Computed values

InGa2AlSb4 [P-42m, No. 111] by DFT-HSE06 → volume 30.5 Å^3/atom